## GeO$_{8}$SnTi$_{2}$ (space group No. 143)
LDA+U results
hole eff. mass (directional harmonic avg.): 2.815 m0